We ran transition-state theory on ωB97M-V//r2SCAN+rVV10 on tricarbonyl(trimethylenemethane)ruthenium adsorbed on a full inhibitor layer of 3-hexyne (bound by hexyne + H* → C6H11*; 2.5 per nm²) on non-crystalline HfO2 with 6.7 surface OH groups per square nanometer (1.19 nm² surface unit cell) (remark: not checked against measurements; one patch of a glass that a learned potential made; with estimated vibrations) and found that its Arrhenius activation energy of molecular desorption (250 °C) is 0.52 eV, its log10 of the rate constant of molecular desorption in s⁻¹ (150 °C) is 11.3 and its log10 of the rate constant of molecular desorption in s⁻¹ (250 °C) is 12.5.
When tetrakis(dimethylamido)hafnium adsorbed on a full inhibitor layer of acetic acid (bound by AcOH + NH2* → C2H3O2* + NH3; 4.3 per nm²) on amorphous Si3N4 with 4.3 NH2 and 4.3 NH per 100 Å² of surface (1.16 nm² surface unit cell) is calculated with transition-state theory on HSE06-D3(BJ)//r2SCAN+rVV10 (remark: not checked against measurements; one patch of a glass that a learned potential made; the slab has a lower form; with estimated vibrations), the Arrhenius activation energy of molecular desorption (250 °C) is 0.72 eV, the log10 of the rate constant of molecular desorption in s⁻¹ (150 °C) is 10.6 and the log10 of the rate constant of molecular desorption in s⁻¹ (250 °C) is 12.2.
When TiCl4 adsorbed on a full inhibitor layer of acetic acid (bound by AcOH → C2H3O2* + ½ H2; 5.6 per nm²) on TiN (100), bare (1.78 nm² surface unit cell) is calculated with transition-state theory on optB88-vdW//r2SCAN+rVV10 (remark: not checked against measurements; the adsorbed precursor is ionized, so this holds only at about one per cell; with estimated vibrations), the Arrhenius activation energy of molecular desorption (250 °C) is 0.64 eV, the log10 of the rate constant of molecular desorption in s⁻¹ (150 °C) is 8.5, the log10 of the rate constant of molecular desorption in s⁻¹ (250 °C) is 10.0 and the log10 of the rate constant of molecular desorption in s⁻¹ (350 °C) is 11.0.
We ran transition-state theory on rev-vdW-DF2//r2SCAN+rVV10 on HfCl4 adsorbed on a-MoO3 with 4.1 OH/nm² (Mo native oxide model) (1.46 nm² surface unit cell) (remark: not checked against measurements; one patch of a glass that a learned potential made) and found that its Arrhenius activation energy of molecular desorption (250 °C) is 0.72 eV, its log10 of the rate constant of molecular desorption in s⁻¹ (150 °C) is 8.6, its log10 of the rate constant of molecular desorption in s⁻¹ (250 °C) is 10.3, its log10 of the rate constant of molecular desorption in s⁻¹ (350 °C) is 11.4 and its log10 of the rate constant of molecular desorption in s⁻¹ (450 °C) is 12.2.
When MoCl5 adsorbed on a full inhibitor layer of aniline (bound by aniline + OH* → C6H6N* + H2O; 2.7 per nm²), less one molecule per cell, on amorphous TiO2 with 4.1 OH per nm² (1.46 nm² cell) is calculated with transition-state theory on optB88-vdW//r2SCAN+rVV10 (remark: not checked against measurements; one patch of a glass that a learned potential made; with estimated vibrations), the Arrhenius activation energy of molecular desorption (400 °C) is 1.73 eV, the log10 of the rate constant of molecular desorption in s⁻¹ (250 °C) is 1.8, the log10 of the rate constant of molecular desorption in s⁻¹ (400 °C) is 5.6 and the log10 of the rate constant of molecular desorption in s⁻¹ (550 °C) is 7.9.
When bis(ethylcyclopentadienyl)ruthenium adsorbed on a full inhibitor layer of butanoic acid (bound by nPrCOOH + OH* → C4H7O2* + H2O; 3.4 per nm²) on amorphous SiO2 with 4.1 OH per nm² (1.45 nm² cell) is calculated with transition-state theory on rev-vdW-DF2//r2SCAN+rVV10 (remark: not checked against measurements; one patch of a glass that a learned potential made; the slab has a lower form; with estimated vibrations), the Arrhenius activation energy of molecular desorption (250 °C) is 0.69 eV, the log10 of the rate constant of molecular desorption in s⁻¹ (150 °C) is 10.0, the log10 of the rate constant of molecular desorption in s⁻¹ (250 °C) is 11.6 and the log10 of the rate constant of molecular desorption in s⁻¹ (350 °C) is 12.6.
When BCl3 adsorbed on bare Si0.5Ge0.5(100), with buckled dimers (p(2×2)) (1.22 nm² cell) is calculated with transition-state theory on optB88-vdW//r2SCAN+rVV10 (remark: not checked against measurements; one random arrangement of the alloy), the Arrhenius activation energy of molecular desorption (250 °C) is 0.39 eV, the log10 of the rate constant of molecular desorption in s⁻¹ (150 °C) is 10.7, the log10 of the rate constant of molecular desorption in s⁻¹ (250 °C) is 11.6, the log10 of the rate constant of molecular desorption in s⁻¹ (350 °C) is 12.2 and the log10 of the rate constant of molecular desorption in s⁻¹ (450 °C) is 12.6.
We ran transition-state theory on r2SCAN+rVV10 on MoCl5 adsorbed on a full inhibitor layer of methanethiol (bound by MeSH + OH* → CH3S* + H2O; 4.5 per nm²) on non-crystalline Al2O3 with 7.2 surface OH groups per square nanometer (1.11 nm² surface unit cell) (remark: not checked against measurements; one patch of a glass that a learned potential made; the slab has a lower form; with estimated vibrations) and found that its Arrhenius activation energy of molecular desorption (400 °C) is 1.43 eV, its log10 of the prefactor of molecular desorption in s⁻¹ (400 °C) is 19.4, its log10 of the rate constant of molecular desorption in s⁻¹ (250 °C) is 5.6, its log10 of the rate constant of molecular desorption in s⁻¹ (400 °C) is 8.7 and its log10 of the rate constant of molecular desorption in s⁻¹ (550 °C) is 10.6.
We ran transition-state theory on optB88-vdW//r2SCAN+rVV10 on (diisopropylamino)silane adsorbed on a full inhibitor layer of aniline (bound by aniline → C6H6N* + ½ H2; 2.6 per nm²), less one molecule per cell, on bare Mo(110) (1.54 nm² cell) (remark: not checked against measurements; with estimated vibrations) and found that its Arrhenius activation energy of molecular desorption (250 °C) is 3.10 eV, its log10 of the rate constant of molecular desorption in s⁻¹ (150 °C) is -18.2, its log10 of the rate constant of molecular desorption in s⁻¹ (250 °C) is -11.1 and its log10 of the rate constant of molecular desorption in s⁻¹ (350 °C) is -6.4.
We ran transition-state theory on rev-vdW-DF2//r2SCAN+rVV10 on MoCl5 adsorbed on a full inhibitor layer of bis(dimethylamino)dimethylsilane (bound by SiMe2(NMe2)2 → SiC4H12N* + C2H6N*; 1.3 per nm²) on bare W(110) (1.48 nm² cell) (remark: not checked against measurements; the adsorbed precursor is ionized, so this holds only at about one per cell; with estimated vibrations) and found that its Arrhenius activation energy of molecular desorption (400 °C) is 1.49 eV, its log10 of the rate constant of molecular desorption in s⁻¹ (250 °C) is 2.5, its log10 of the rate constant of molecular desorption in s⁻¹ (400 °C) is 5.7 and its log10 of the rate constant of molecular desorption in s⁻¹ (550 °C) is 7.7.
We ran transition-state theory on rev-vdW-DF2//r2SCAN+rVV10 on MoCl5 adsorbed on a full inhibitor layer of aniline (bound by aniline → aniline*; 1.8 per nm²) on clean Pt(111) (1.67 nm² surface unit cell) (remark: not checked against measurements; with estimated vibrations) and found that its Arrhenius activation energy of molecular desorption (400 °C) is 1.92 eV, its log10 of the rate constant of molecular desorption in s⁻¹ (250 °C) is -0.3, its log10 of the rate constant of molecular desorption in s⁻¹ (400 °C) is 3.8 and its log10 of the rate constant of molecular desorption in s⁻¹ (550 °C) is 6.4.
When (cyclopentadienyl)tris(dimethylamido)hafnium adsorbed on amorphous Si2N2O functionalized with NH2 at 1.7/nm², OH at 3.4/nm² and NH at 3.4/nm² (1.18 nm² surface unit cell) is calculated with transition-state theory on ωB97M-V//r2SCAN+rVV10 (remark: not checked against measurements; one patch of a glass that a learned potential made; the slab has a lower form), the Arrhenius activation energy of molecular desorption (250 °C) is 0.93 eV, the log10 of the rate constant of molecular desorption in s⁻¹ (150 °C) is 8.3, the log10 of the rate constant of molecular desorption in s⁻¹ (250 °C) is 10.5, the log10 of the rate constant of molecular desorption in s⁻¹ (350 °C) is 11.9 and the log10 of the rate constant of molecular desorption in s⁻¹ (450 °C) is 12.9.
We ran transition-state theory on ωB97M-V//r2SCAN+rVV10 on butanethiol adsorbed on amorphous InGaZnO4 with 6.9 OH per nm² (1.16 nm² cell) (remark: not checked against measurements; one patch of a glass that a learned potential made; the slab has a lower form) and found that its Arrhenius activation energy of molecular desorption (250 °C) is 0.84 eV, its log10 of the rate constant of molecular desorption in s⁻¹ (150 °C) is 8.0, its log10 of the rate constant of molecular desorption in s⁻¹ (250 °C) is 10.0, its log10 of the rate constant of molecular desorption in s⁻¹ (350 °C) is 11.2 and its log10 of the rate constant of molecular desorption in s⁻¹ (450 °C) is 12.1.
We ran transition-state theory on HSE06-D3(BJ)//r2SCAN+rVV10 on bis(cyclopentadienyl)dimethylhafnium adsorbed on hydroxylated ZrO2(-111) in the monoclinic phase, with 4.5 bridging OH/nm² (1.33 nm² surface unit cell) (remark: not checked against measurements; includes a rearrangement of the surface) and found that its Arrhenius activation energy of molecular desorption (250 °C) is 1.27 eV, its log10 of the rate constant of molecular desorption in s⁻¹ (150 °C) is 2.8, its log10 of the rate constant of molecular desorption in s⁻¹ (250 °C) is 5.8, its log10 of the rate constant of molecular desorption in s⁻¹ (350 °C) is 7.7 and its log10 of the rate constant of molecular desorption in s⁻¹ (450 °C) is 9.1.
When bis(cyclopentadienyl)ruthenium adsorbed on a full inhibitor layer of pyridine (bound by pyridine → C5H4N* + ½ H2; 4.7 per nm²), less one molecule per cell, on clean Cu(111) (1.48 nm² surface unit cell) is calculated with transition-state theory on r2SCAN+rVV10 (remark: not checked against measurements; with estimated vibrations), the Arrhenius activation energy of molecular desorption (250 °C) is 0.59 eV, the log10 of the prefactor of molecular desorption in s⁻¹ (250 °C) is 16.3, the log10 of the rate constant of molecular desorption in s⁻¹ (150 °C) is 9.2, the log10 of the rate constant of molecular desorption in s⁻¹ (250 °C) is 10.6 and the log10 of the rate constant of molecular desorption in s⁻¹ (350 °C) is 11.5.
We ran transition-state theory on r2SCAN+rVV10 on HfCl4 adsorbed on a full inhibitor layer of bis(dimethylamino)dimethylsilane (bound by SiMe2(NMe2)2 + 2 H* → SiC4H13N* + C2H7N; 2.0 per nm²), less one molecule per cell, on a-WO3 surface (4.1 OH nm⁻²) representing the native oxide of tungsten (1.46 nm² surface unit cell) (remark: not checked against measurements; one patch of a glass that a learned potential made; with estimated vibrations) and found that its Arrhenius activation energy of molecular desorption (250 °C) is 2.07 eV, its log10 of the prefactor of molecular desorption in s⁻¹ (250 °C) is 17.8, its log10 of the rate constant of molecular desorption in s⁻¹ (150 °C) is -6.9, its log10 of the rate constant of molecular desorption in s⁻¹ (250 °C) is -2.2 and its log10 of the rate constant of molecular desorption in s⁻¹ (350 °C) is 1.0.